Simulation summary

LuTlPo2 (R-3m), (11-20) surface, 6.6 Å film by PET-MAD-S 1.6 (machine-learned potential) -> surface energy per unit area 0.56 J/m^2
LaPtInGa2 (P4/nmm), neutral Pt-on-La antisite, 30-atom cell, from the pure elements by r2SCAN+SOC (remark: doubtful: it includes the strain energy of another functional's geometry) -> formation energy E_f 4.21 eV
(100) Cu2Pt2Y surface (I4/mmm), 3.7 Å thick film by mTASK (remark: doubtful) -> DOS near EF (about ±0.2 eV) 0.471 states/eV per atom
AuPd8Fe2 (C2/m) by EAM (force field) -> Voigt–Reuss–Hill shear modulus 49.92 GPa, Young's modulus (Voigt–Reuss–Hill average) 137.7 GPa, Poisson's ratio νH in the Hill approximation 0.379, polycrystalline longitudinal sound velocity 4.584 km s⁻¹, aggregate shear-wave velocity VS 2.025 km s⁻¹, Debye characteristic temperature from elastic data 279.8 K